Mn3Al2O6 (Cm) / PBE+U / magnetic moment 0.00 μ_B/atom
GeCr4O7 (P63) / r²SCAN / magnetic moment 0.00 μ_B/atom
ordered Ta0.25Nb0.75Co2 (R3m), uniaxially strained by +1.6% along [0001] / GGA-PBEsol / magnetic moment 0.23 μ_B/atom
HgMnAl4Se8 (F-43m) / GGA-PBE (remark: not the ground state) / magnetic moment 0.36 μ_B/atom
Bi3VTaO9 (P2_1) / PBE+U / magnetic moment 0.07 μ_B/atom
EuPt4Tl2In2 (P6_3/mmc) / PBE+U / magnetic moment 0.78 μ_B/atom
CdNiSi2O6 (C2/c) / HSEsol / magnetic moment 0.20 μ_B/atom
CaPdCoAs2 (P-4m2) / GGA-PBE / magnetic moment 0.00 μ_B/atom
FeCl2, sheet / HSE / magnetic moment 1.33 μ_B/atom
YReFe11 (Imm2) / GGA-PBE / magnetic moment 1.65 μ_B/atom
GdYBi2 (R-3m) / GGA-PBE / magnetic moment 1.74 μ_B/atom
Ba2CaNi3O6 (Fmmm) / PBE+U / magnetic moment 0.33 μ_B/atom
GdP (Fm-3m) / GGA-PBE / magnetic moment 3.50 μ_B/atom
monoclinic MnSb2S4, biaxial ε∥ = -0.75%, (001) plane / rev-vdW-DF2 / magnetic moment 0.71 μ_B/atom
Mn2Cd2N (Cmmm) / GGA-PBE / magnetic moment 0.00 μ_B/atom
Eu2RhHg2Ge5 (Ibam) / PBE+U / magnetic moment 1.42 μ_B/atom
VFe3N (P4/mmm) / GGA-PBE (remark: doubtful) / magnetic moment 0.85 μ_B/atom
CrN (I4/mmm), +0.75% shear strain between [110] and [001] / DFT-LDA / magnetic moment 0.00 μ_B/atom
FePt2Cu (Pmmm) / GGA-PBEsol / magnetic moment 0.00 μ_B/atom
ordered CoGe0.4Si0.6 (C2/m), biaxial ε∥ = -1.5%, (001) plane / GGA-PBEsol / magnetic moment 0.19 μ_B/atom
Fe9PtPd2 (P4/mmm) / AM05 / magnetic moment 2.10 μ_B/atom
Mn4AuZn3 (P4/mmm), uniaxially strained by -0.5% along [100] / GGA-PBEsol / magnetic moment 1.74 μ_B/atom
FeCoPt2 (Fm-3m) / r²SCAN (remark: not the ground state) / magnetic moment 1.50 μ_B/atom
Rb2LiFeF6 (P-3m1) / AM05 / magnetic moment 0.50 μ_B/atom